amorphous In-Zn oxide (In:Zn = 5:1), O atom (bonded to 2 In and 2 Zn; 3.59 Å from the defect) at an O vacancy (charge +2; the missing O was bonded to 3 In and 1 Zn; nearest metals In at 2.2 Å, In at 2.3 Å, Zn at 2.7 Å, In at 2.7 Å and In at 3.4 Å) / r²SCAN (remark: not checked against measurements; a learned potential made the glass; without the cell's charged background, about 0.2 eV higher per unit of positive charge; with the core hole its sign may differ) / ΔEB(O 1s, initial state) with respect to the pristine-film O average 0.53 eV / initial-state chemical shift of the O 1s XPS binding energy from the same atom's defect-free value -0.07 eV
reaction Ru(CH2CHCHCH2)(PhEt)* → Ru(CH2CHCCH2)(PhEt)* + H* on Ru(10-15) precovered with 1.2 PhEt per nm², 1.69 nm² cell, PhEt: ethylbenzene / harmonic transition-state theory on rev-vdW-DF2 (remark: this method missed its lab check on clean surfaces' barriers; an adsorbate's ring lies on the surface, and has nearly left its metal; may be too fast, as any rise to the separated fragments isn't counted) / lg(k_fwd/s⁻¹) at 200 °C 7.4 / lg(k_fwd/s⁻¹) at 300 °C 8.4 / lg(k_fwd/s⁻¹) at 400 °C 9.2
amorphous Ga-Zn-O with Ga:Zn = 1:2, O atom (bonded to 1 Ga and 3 Zn; 3.20 Å from the defect) at an O vacancy (charge +2; the missing O was bonded to 1 Ga and 3 Zn; nearest metals Zn at 2.1 Å, Zn at 2.3 Å, Zn at 2.5 Å, Ga at 3.1 Å and Zn at 3.3 Å) / LAK on r2SCAN geometries (remark: such values missed their lab check; a learned potential made the glass; includes a lasting rearrangement of the glass) / ¹⁷O quadrupolar coupling constant C_Q 2.33 MHz
SiC (F-43m), V on Si's site at the C core of the 30° Shockley partial, Burgers vector 1/6⟨112⟩, line along ⟨110⟩, glide plane (111), core structure: glide set, with its core atoms paired along the line, one defect per 12.3 Å of line / r²SCAN / nearest-neighbor distance of V at the dislocation core, charge state 0 1.99 Å / Löwdin charge on V at the dislocation core in charge state 0 1.13 e / Hirshfeld magnetic moment of V at the dislocation core in charge state 0 0.93 μ_B / lowest-energy site to core center distance (q = 0) 1.4 Å / excess Voronoi cell volume in the defect-free core at its preferred segregation site (charge state 0) 10.7 %
Ga vacancy with added 2 H near the interface of SiO2 on the polar faces of GaN, 3.3 Å into the GaN from interface 1, the Ga face, (0001), of GaN against SiO2 / HSE (remark: one site in one model; shallow levels aren't counted; a broken-symmetry spin state) / q(EF = E_VBM), GaN 1 e / stable charge state for the Fermi level at the GaN conduction band minimum -1 e
(001)-stacked superlattice of perovskite-structured SrTiO3 and CaTiO3, 1 and 3 cation planes in turn, stress-free, space group Pmc21 / r2SCAN+rVV10 (remark: not checked against measurements) / average Sr bond length 2.648 Å / length of the shortest bond to any strontium atom 2.477 Å / effective CN of Sr atoms 9.7 / maximum Sr displacement from the ideal position 0.08 Å / average Ca bond length 2.492 Å / length of the shortest bond to any calcium atom 2.354 Å
ALD surface step Mo(CH2CHCH2)4* + O* → Mo(CH2CHCH2)3* + CH2CH(CH2)O* on Mo(110) with 9.1 nm⁻² of preadsorbed O, 1.75 nm² cell / optB88-vdW//rev-vdW-DF2 (remark: the same calculation in rev-vdW-DF2 missed its lab check on clean surfaces' barriers; the barrier may be far too high, as the path may not begin at the reactant's lowest pose; the path's real top is probably higher; only an estimate, as no saddle converged) / activation barrier from reactants adsorbed at infinite separation 2.72 eV
a-InGaZnO4 at a low density of 5.24 g/cm³, O atom (neighbours Ga at 1.86 Å (which has 3 O), Zn at 1.99 Å (4 O), In at 2.09 Å (5 O); 2.78 Å from the defect) at an O vacancy (charge 0; the missing O was bonded to 2 Ga and 1 Zn; nearest metals Ga at 1.3 Å, Ga at 1.5 Å, Zn at 3.1 Å, Ga at 3.9 Å and In at 3.9 Å), 1 eV broadening, energy scale calibrated to ZnO's measured peak / r2SCAN with a full core hole (remark: such values missed their lab check; a learned potential made the glass) / rising-edge energy at 0.25 Mb in the O K-edge absorption spectrum 531.28 eV / centre of gravity of the oxygen K-edge X-ray absorption spectrum over 528–548 eV 538.51 eV / location of the 1st of 4 maxima in the O K-edge absorption cross-section 533.9 eV / E_peak (O K-edge XAS, 2nd of 4 peaks) 537.8 eV / O K-edge absorption peak energy (3rd of 4 peaks) 539.7 eV / X-ray absorption peak energy Ep (O K edge, 4th of 4 peaks) 543.9 eV
the reactant complex of the gas-phase oxidative addition Rh(EtCp)(CO) + HI → RhH(EtCp)I(CO), singlet / PBE0-D3(BJ)//ωB97X-D3(BJ) (remark: not checked against measurements) / enthalpy minus the summed enthalpies of the isolated reactants, all at 298 K -101.6 kJ mol⁻¹
in-plane C_Se + V_Se pair in a suspended 2H-MoSe2 monolayer / HSE (remark: may be a broken-symmetry spin state; such sites, shapes and spins missed their lab check) / total spin magnetization for charge state -2 0.0 μ_B
single Co adatom on 1.5% biaxially tensile-strained Ti(0001) / GGA-PBEsol (remark: the same calculation in r2SCAN+rVV10 missed its lab check on metal adatoms; the adatom is metastable, as it's lower once it enters or rearranges the surface; functionals disagree on its spin) / Ead, free-atom reference (negative for exothermic adsorption) -5.749 eV
an adlayer of Al(CH3) on Rh(100), 1.16 nm² cell / optB88-vdW//rev-vdW-DF2 (remark: not checked against measurements; the surface itself rearranges; a forced packing, past saturation) / E_form per adsorbate (mean, 13.8 nm⁻², reference states Al(s), CH4(g), H2(g)) -0.31 eV
ferroelectric orthorhombic (Pca2_1) Hf0.5Zr0.5O2(001) sandwiched between RuAl(110) electrodes under short-circuit conditions, 8 cation planes thick, ordered alloy, CsCl-type RuAl strained to fit the film, abrupt single-domain model, polarization counted from cubic fluorite, with 1 O removed for each outermost cation at its top interface, at the top electrode / r2SCAN+rVV10 (remark: this method missed its lab check; includes any change in the interface's bonding) / ΔΦB for electrons (P away from electrode − P toward electrode) 1.16 eV / effective screening length of the electrodes 0.105 Å
β-Ga2O3 (C2/m), Ca on Ga's site next to Cl on O's site, charge +1, spin 1/2, on the O site with 3 Ga at a mean 1.91 Å and the Ga site with 6 O at a mean 2.00 Å, about C1 symmetry, nucleus: Ca with 5 O at 2.11 to 2.36 Å and 1 Cl at 2.55 Å, part of the defect, 2.36 Å from the atom with the most spin / HSE (remark: the isotropic part lacks core polarization) / a_iso for calcium-43 2.37 MHz / anisotropic ⁴³Ca hyperfine constant b (A∥ = a + 2b) -0.21 MHz
NiSi (Pnma), off-center N_Ni defect, MnP type structure, 96-site supercell / r²SCAN / N Bader charge -2.19 e / d_min(N-Si) 1.80 Å / displacement of N from the ideal lattice site 1.03 Å / number of atoms in the first coordination shell around N 4 / relaxation volume ΔV_rel 3.0 Å3 / lowest eigenvalue of the elastic dipole tensor -0.8 eV
transition state of the gas-phase ligand exchange Mo((CH3)3CN)2(N(CH3)2)2 + SiH2Cl2 → MoH((CH3)3CN)2(N(CH3)2) + SiHCl2N(CH3)2, singlet path / ωB97X-D3(BJ) / imaginary-mode wavenumber (magnitude) 53 cm^-1 / d(Mo–Si) of the additional bond between the reactants 2.91 Å / Mayer bond order (MBO) of the additional Mo–Si bond linking the reactants 0.19 / net charge of the first reactant fragment from Hirshfeld population analysis 0.27 e
a-InGaZnO (In:Ga:Zn = 3:1:1), Zn atom (bonded to 3 O; to 4 O without the defect; 3.44 Å from the defect) at an O vacancy holding two H (charge +2; as one H on metal and a hydroxyl; the missing O was bonded to 2 In and 1 Ga; nearest metals Ga at 1.7 Å, In at 2.3 Å, In at 2.9 Å, In at 3.3 Å and Zn at 3.4 Å) / LAK on r2SCAN geometries (remark: such values missed their lab check; a learned potential made the glass; includes a lasting rearrangement of the glass) / ⁶⁷Zn C_Q 47.2 MHz
otherwise H-covered Si(110), band of the bend of SiH bonded to Ge and two Si (2 modes per cell) beside the reacting site before the step GeH4(g) → GeH3* + H* (at two bonded surface atoms (bare Ge and bare Ge)), 1.3 nm² cell / rev-vdW-DF2 / intensity-weighted mean harmonic frequency 595 cm^-1
ordered In0.75Al0.25As (P-43m), Ca substituting for Al (Ca_{Al}), an ordered alloy / r2SCAN+rVV10 (remark: this charge state isn't settled) / nearest-neighbour Ca–As distance, charge state 0 2.80 Å / Δr(Ca) from the lattice site, q = 0 0.45 Å
polar o-HfO2 with 6.25% of the cations replaced by In and 1.56% of the O sites left vacant as compensation, (111) film at +2% biaxial strain, one quasi-random Hf30In2O63 cell, uniform polarization reversal with the polar and spacer layers swapping roles / r2SCAN+rVV10 (remark: not checked against measurements) / E_reversed − E_initial (dopants fixed in place) 3.3 meV per formula unit / Ps along c (ΔP/2) 45.3 μC cm⁻² / spontaneous polarization along the film normal 25.8 μC cm⁻²
initially clean beta-Si3N4(10-10) after adsorption of 0.8 × 10¹⁴ HBr molecules/cm², reaction HBr(g) → HBr(surface, split or whole), 1.32 nm² cell / RPBE//r2SCAN+rVV10 (remark: not checked against measurements; a rebuilt layer, which a real surface needn't reach) / avg. reaction energy, zero to current coverage -3.58 eV
reconstructed m-HfO2(001) (initially bare) with 5.7 per nm² of O→2 Cl substitutions, recoil ejection of HfCl from the surface, kick along the outward normal to the group HfCl as a whole, which has 2 Hf-O and 3 Hf-Cl bonds to the surface and whose Hf lies 2.26 Å below the highest atom, 1.06 nm² cell at 0 K / r²SCAN (remark: not checked against measurements) / rigid separation energy of neutral HfCl from the surface (no atoms relaxed) 17.61 eV
Ir(CH2CHCH2)(CO)2 + SiH4 → IrH(CH2CHCH2)(SiH3)(CO)2 (gas phase, oxidative addition) / transition-state theory with Eckart tunneling on ωB97M-V//ωB97X-D3(BJ) (remark: this method missed its lab check on rates; overstated, as the saddle lies below the reactants; may be far slower at low pressure) / log₁₀ reaction probability per collision (100 °C, high-pressure limit) -3.7 / log₁₀ reaction probability per collision (200 °C, high-pressure limit) -3.7 / log₁₀ reaction probability per collision (300 °C, high-pressure limit) -3.6 / log₁₀ reaction probability per collision (400 °C, high-pressure limit) -3.6
AlAs (F-43m), under a constant hydrostatic pressure of 8 GPa, in shear on (111) along [11-2], other stresses relaxed, stress and strain counted from the hydrostatic state / r²SCAN / length of the most stretched Al–As bond at 0% shear strain 2.387 Å / length of the most stretched Al–As bond at 1.4% shear strain 2.388 Å / length of the most stretched Al–As bond at 3.5% shear strain 2.391 Å / length of the most stretched Al–As bond at 7% shear strain 2.395 Å / length of the most stretched Al–As bond at 10.5% shear strain 2.399 Å / length of the most stretched Al–As bond at 14% shear strain 2.402 Å